Computed values

With HISS, we obtain for Pt on Hf's site in HfZrO4 in Pc (net spin 1 μB at charge -1 and 0 μB at charge -2, in a metastable form at charge -1) (remark: such values missed their lab check) an E_em^vert (e⁻ capture, initial q = -1) of 2.48 eV and a vertical absorption energy for exciting an electron from the defect at charge -2 to the conduction band of 5.02 eV.
With HSE, we obtain for a Ge dopant on a N site (GeN) in hexagonal GaN (net spin 1 μB at charge +4 and 2 μB at charge +3, in a metastable form at charge +4) (remark: it has rearranged away from the named sites; one charge is never the lowest (negative U); the same atoms are lower as another defect; the spin is unsure; a lower electronic state was found; such energies were too low in their lab check) an E_em^vert (e⁻ capture, initial q = +4) of 1.07 eV and a vertical valence-band-to-defect transition energy, initial charge +4 of 2.15 eV.
Calculations on a Si dopant on a Hf site (SiHf) in monoclinic HfO2 in P21/c (net spin 1 μB at charge -1 and 0 μB at charge -2) with HSE (remark: the host also self-traps holes; such energies were too low in their lab check) yield a classical (Franck-Condon) emission energy for radiative hole capture at charge -2 of 3.75 eV.
With HSE, we obtain for an Ag dopant on a Si site (AgSi) in beta-Si3N4 (net spin 4 μB at charge +1 and 3 μB at charge 0) (remark: the spin is unsure; such energies were too low in their lab check) an E_em^vert (e⁻ capture, initial q = +1) of 5.06 eV and a vertical valence-band-to-defect transition energy, initial charge +1 of 0.71 eV.
With r²SCAN, we obtain for Os on Si's site in 4H-SiC in P63mc (on the quasi-cubic site of Si, net spin 2 μB at charge +2 and 1 μB at charge +1) (remark: such energies were too low in their lab check) an E_em^vert (e⁻ capture, initial q = +2) of 2.24 eV and a vertical valence-band-to-defect transition energy, initial charge +2 of 0.37 eV.
With HSE, we obtain for interstitial Re (Re_i) in diamond cubic Si (net spin 0 μB at charge +1 and 1 μB at charge 0) (remark: such energies were too low in their lab check) an E_em^vert (e⁻ capture, initial q = +1) of 0.34 eV, a vertical absorption energy for exciting an electron from the defect at charge 0 to the conduction band of 0.39 eV, a classical (Franck-Condon) emission energy for radiative hole capture at charge 0 of 0.75 eV and a vertical valence-band-to-defect transition energy, initial charge +1 of 0.80 eV.
Calculations on interstitial C (C_i) in beta-Ga2O3 (net spin 1 μB at charge +3 and 0 μB at charge +2, in a metastable form at charge +3) with HISS (remark: one charge is never the lowest (negative U); such values missed their lab check) yield an E_em^vert (e⁻ capture, initial q = +3) of 1.24 eV.
With r²SCAN, we obtain for a Si dopant on a Zr site (SiZr) in m-ZrO2 (net spin 1 μB at charge +1 and 0 μB at charge 0, in a metastable form at charge +1) (remark: such energies were too low in their lab check) an E_em^vert (e⁻ capture, initial q = +1) of 2.82 eV.